AgCo5Al6 in Cmmm; r2SCAN (remark: doubtful); average volume per atom 12.2 A^3/atom
orthorhombic Ba1 Cu1 F2 O2 Sr1 in Cmcm, No. 63; SevenNet-0 (machine-learned potential) (remark: without LO-TO splitting); top zone-centre optical mode 386 cm^-1
monoclinic ordered Mg0.5Hg0.25Zn0.25S in Cm, No. 8, (010) biaxial strain, ε = -3%; PBEsol+D3(BJ); average volume per atom 21.2 A^3/atom
monoclinic Ag2 Se1 Te2 in C2/m, No. 12; r2SCAN; E_form -0.01 eV per atom
monoclinic C4H6P10 in P21/c, No. 14; HSE06+D3(BJ); calculated smallest valence-to-conduction band gap at the same k-point 0.718 eV
orthorhombic carbon disulfide in Cmce, No. 64; LDA (remark: doubtful: it relaxed to a cell whose proportions differ from the given one's by over 8%); calculated smallest valence-to-conduction band gap at the same k-point 2.266 eV
rhombohedral Mn1 O8 Pb3 in R-3m, No. 166; ωB97X; calculated electronic band gap 5.50 eV
tetragonal bismuth titanate; r2SCAN0; calculated electronic band gap 3.94 eV [expt.: Bi4Ti3O12 (phase not stated): band gap 3.1 eV]
trigonal Cd1 S5 Se1 Zn5 in P3m1, No. 156; PBEsol; directionally averaged hole effective mass (harmonic mean) 0.413 m₀; G_VRH 28.61 GPa; Hill-averaged Young's modulus 75.76 GPa; elastic tensor component C11 110.0 GPa; elastic tensor component C12 54.30 GPa
tetragonal ordered CdSe0.5Te0.5 in P-4m2, No. 115, +3% [100] uniaxial strain; PBEsol; effective mass of electrons 0.04 m₀
tetragonal Ca2 Cu1 Li1 O4 in P4/mmm, No. 123; MACE-MPA-0 (machine-learned potential); G_VRH 61.76 GPa; Hill-averaged Young's modulus 156.1 GPa; elastic tensor component C11 277.1 GPa; elastic tensor component C12 40.46 GPa; elastic tensor component C13 32.23 GPa; elastic tensor component C33 230.6 GPa
cubic La1 Mn3 O4 in Pm-3n, No. 223; SevenNet-0 (machine-learned potential); average volume per atom 13.7 A^3/atom
stannite-type Cu2HgSiTe4, -1% [100] uniaxial strain; r2SCAN; elastic strain energy 0.382 meV/atom; tension-positive uniaxial stress -0.411 GPa
tetragonal C2 Hg1 N2 in I-42d, No. 122; DSH; calculated electronic band gap 8.56 eV
Ta2Ag9Ni in P4/mmm; r2SCAN (remark: doubtful); E_form 0.51 eV per atom
hexagonal arsenic trifluoride in P63/mmc, No. 194; HSE03; calculated smallest valence-to-conduction band gap at the same k-point 4.686 eV; directionally averaged hole effective mass (harmonic mean) 1.291 m₀; median ħω of optical transitions 7.564 eV
HfSnS4 in P2/m; HSE06; calculated electronic band gap 0.84 eV
CdS in P63mc, started as P63mc; HSE06; calculated smallest valence-to-conduction band gap at the same k-point 2.241 eV [expt.: CdS (sphalerite, F-43m): band gap 2.42 eV (298 K)]
orthorhombic Mg1 N1 O1 Sc1 in Pbcm, No. 57; r2SCAN; average volume per atom 12.3 A^3/atom
orthorhombic Ca1 Cu1 O2 in Cmmm, No. 65, pressure: 12 GPa; r2SCAN; average volume per atom 10.8 A^3/atom
rhombohedral Ag1 Cu1 in R-3m, No. 166, -1.5% [0001] uniaxial strain; SCAN+rVV10; DOS within ~0.2 eV of E_F 0.271 states/eV per atom; mean Fermi velocity ⟨v_F⟩ 12.76 10⁵ m/s; elastic strain energy 2.120 meV/atom; tension-positive uniaxial stress -2.368 GPa
monoclinic As2 Ca1 O8 Ti1 in C2/m, No. 12, in the CaTiP2O8 lattice; r2SCAN (remark: doubtful); effective mass of electrons 1.60 m₀
monoclinic Ca3 In2 Li4 in C2/m, No. 12; r2SCAN; E_form -0.30 eV per atom
Yb2O2Te in P-3m1, at 3 GPa; LAK; effective mass of electrons 0.37 m₀
monoclinic As3 Hg2 Sr2 in C2/m, No. 12; PBEsol; DOS within ~0.4 eV of E_F 0.085 states/eV per atom
monoclinic Al1 N4 Sc2 Y1 in C2/m, No. 12, (010) biaxial strain, ε = +1%; PBEsol; average volume per atom 11.6 A^3/atom
MgCeNi2P2 in P-3m1; OFR2; average volume per atom 15.3 A^3/atom
orthorhombic ordered NbW0.5Mo2.5 in Imm2, No. 44; PBEsol; average volume per atom 15.9 A^3/atom
monoclinic Mg2 Pb1 Se4 Sn1 in P2/m, No. 10; PET-OMat-S (machine-learned potential); lowest Γ-point phonon frequency excluding acoustic modes (imaginary reported as negative) 45.33 cm^-1
rhombohedral Al1 Ga2 Lu1 Ni4 in R-3m, No. 166; r2SCAN; average volume per atom 13.7 A^3/atom
rock-salt YSe in Fm-3m, at 1.5 GPa; r2SCAN; DOS within ~0.2 eV of E_F 0.481 states/eV per atom; mean Fermi velocity ⟨v_F⟩ 8.720 10⁵ m/s
Mg5S2SeTe2 in Cm; r2SCAN; calculated electronic band gap 2.47 eV